Simulation summary

We ran r²SCAN on STeW (P6_3mc, No. 186) and found that its formation enthalpy is -0.42 eV per atom. We ran r²SCAN on LiNNi (Pmc2_1, No. 26) and found that its bulk modulus is 66 GPa. When Au4Nb7Pd4Pt12 (C2/m, No. 12) is calculated with r²SCAN, the magnetic moment is 0.00 Bohr magnetons per atom. We ran r²SCAN on CuPt-ordered AsIn2P (R3m, No. 160) and found that its D_calc is 5.15 g/cm^3, its energy relative to the most stable decomposition products is 7 meV atom⁻¹ and its cohesive energy (E_coh) is 3.14 eV per atom. We ran r²SCAN+rVV10 on InLaSe2 (R-3m, No. 166) and found that its calculated band gap Eg is 1.23 eV. When monoclinic O6SbScSr2 is calculated with r²SCAN, the calculated band gap Eg is 4.54 eV. When Al3As5SnZn (C222, No. 21) is calculated with HSE, the calculated band gap Eg is 1.20 eV. When BaZn3(NH2)3ClF4 (P1) is calculated with derived from HSE06, and from the study of self-trapping (r²SCAN, with the carrier's self-interaction removed), with any spin-orbit correction, the calculated conduction band minimum relative to the small hole polaron level, with any spin-orbit correction to Eg is 1.94 eV. When Mg3SeTe2 (Cc, No. 9) is calculated with r²SCAN+rVV10, the formation enthalpy is -1.16 eV per atom. When AgBa2F2Hg2RbS2Se2 (C2/m, No. 12) is calculated with r²SCAN, the magnetic moment is 0.00 Bohr magnetons per atom. We ran r²SCAN on wurtzite-derived beryllium silicon nitride and found that its G is 188 GPa and its Young's modulus of elasticity is 446 GPa. We ran r²SCAN+rVV10 on Be2CuN5P2 (Cmc2_1, No. 36) and found that its G is 150 GPa and its Young's modulus of elasticity is 371 GPa.